Crystal	Symmetry	Case	Functional	Remark	Result
Ge$_4$SeS$_3$	P$\bar{1}$	Ge-site Ga, ordered-alloy cell, site 2i, S coordination number 3, mean interatomic distance to these S atoms 2.44 Å	r2SCAN+rVV10 with HSE06 band edges	this method missed its lab check on levels	zero-phonon line (ZPL) for electron capture at q = 0 1.08 eV; relaxation energy E$_{rel}$ (electron capture, initial charge 0) 0.30 eV; mean phonon energy ħω for electron capture at q = 0 27 meV; lower bound on the Huang–Rhys factor S for electron capture in charge state 0 11.2; classical ΔE$_b$ for nonradiative electron capture at charge 0 0.50 eV; PL band width W(300 K) for electron capture by the 0 state 0.31 eV
InAl$_3$As$_4$	P$\bar{4}$3m	As-site H, atomically ordered alloy	r2SCAN with HSE06 band edges	-	zero-phonon line (ZPL) for electron capture at q = +2 1.19 eV; relaxation energy E$_{rel}$ (electron capture, initial charge +2) 0.48 eV; PL band width W(300 K) for electron capture by the +2 state 0.41 eV
Ga$_7$AlAs$_8$	F$\bar{4}$3m	Al-site Re, atomically ordered alloy	DD-RSH-CAM	-	zero-phonon line (ZPL) for electron capture at q = +1 1.38 eV; relaxation energy E$_{rel}$ (electron capture, initial charge +1) 0.07 eV; emission peak energy for radiative electron capture in charge state +1 1.31 eV; PL band width W(300 K) for electron capture by the +1 state 0.14 eV
BN	F-43m	interstitial Si	HSE06 hybrid DFT	a lower state may be missing; the guest may have taken a host atom's site; this method missed its lab check on levels	ZPL for capture of a valence-band hole (initial charge state 0) 3.14 eV; Franck–Condon shift for hole capture at charge 0 0.93 eV; mean phonon energy E$_{ph}$ for capture of a hole by the 0 charge state 124 meV; Huang–Rhys factor (lower bound) for hole capture in the 0 charge state 7.6; classical hole capture barrier (q = 0) 1.31 eV; PL peak position for radiative hole capture by the 0 charge state 2.21 eV